Computed values

α-cristobalite SiO2(101) with 4.9 single silanols per nm², C atom (in C10H10LaO3; bonded to H and 2 C; C-C 1.38 to 1.49 Å) of the adsorbed product of the step O-La(C5H5)2* + O3 → O-La(C5H5)(C5H5O3)* (earlier: LaCp3 binds at O-H and loses Cp as CpH), coverage 0.61 per nm² by PBEsol ΔSCF on r2SCAN+rVV10 geometries (remark: not checked against measurements; the product may have lower forms; less sure, as electrons probably drifted into a level that the hole pulls down) → core-level C 1s binding-energy shift (relative to C bonded to H, 2 C and La in gaseous LaCp3) -1.00 eV
amorphous HfO2 with 6.7 OH per nm², C atom (in C6H16HfN2; bonded to 2 H, N and C; one of 2 alike) of the adsorbed product of the step O-H* + O-Hf(NEtMe)3* → (O)2Hf(NEtMe)2* + HNEtMe (earlier: Hf(NEtMe)4 binds at O-H and loses NEtMe as HNEtMe), coverage 0.84 per nm² by r2SCAN ΔSCF on r2SCAN+rVV10 geometries (remark: not checked against measurements; one small patch, and a learned potential made the glass; the product may have lower forms) → core-level C 1s binding-energy shift (relative to C bonded to 2 H, N and C in gaseous Hf(NEtMe)4) -0.71 eV, initial-state part of the C 1s shift (relative to C bonded to 2 H, N and C in gaseous Hf(NEtMe)4) 0.09 eV, final-state (screening) part of the C 1s shift (relative to C bonded to 2 H, N and C in gaseous Hf(NEtMe)4) -0.80 eV